Sr₆TaSe₈ in Fm3̄m by SOGGA => mean density of states in a window of roughly ±0.4 eV centred on EF 0.433 states/eV per atom
Zr2Mn3Ga in P63/mmc by PBE => ΔHf -0.3 eV/atom
Sr4Hf3O10 in I4/mmm, +0.5% biaxial strain in the (110) plane by r²SCAN => volume per atom 14 Å^3/atom
cubic SrVO₃, under uniaxial strain of +1% in the [110] direction by CHGNet 0.3.0 (machine-learned potential) => ΔE vs. the undeformed cell 0.333 meV/atom, uniaxial stress σ (positive in tension) 0.688 GPa
RuPt₄Ni₃ in I4/mmm by r2SCAN+rVV10 => net magnetization 0.6 μB/atom
B2 CoFe in Pm3̄m, under uniaxial strain of +0.8% in the [001] direction by PBEsol+SOC => mean density of states in a window of roughly ±0.2 eV centred on EF 0.822 states/eV per atom, largest single-site spin moment (m_max) 2.715 μ_B, maximum absolute local orbital moment 0.066 μ_B; vs experimental value: unstrained Fe0.5Co0.5 (B2, Pm-3m): ordered moment 3 μB (for Fe, ordered alloy, approximate value, polarised neutron diffraction)
Pb₃WO₆ in Fm3̄m, pressurized to 3 GPa by mBJ => average electron effective mass 0.49 m_0
SnSi₂C₂ in R3m by TM (remark: doubtful: it includes the strain energy of another functional's geometry) => ΔHf 0.2 eV/atom
Ca4MgCdP2As2 in Cm, +0.5% biaxial strain in the (001) plane by HSE06 => distance from P to its farthest first-shell neighbor 2.960 Å, strain perpendicular to the (001) plane -0.438 %
MgZn₇S₅Se₃ in P3m1 by SevenNet-0 (machine-learned potential) (remark: without LO-TO splitting) => ω_max(Γ) 336 cm^-1
MgRuCuZn in Pmmm, (001) biaxial strain, ε = +2.4% by PBEsol => calculated electronic band gap 0.0 eV
RbBrF₂ in R3̄m by PBEsol => average electron effective mass 1.09 m_0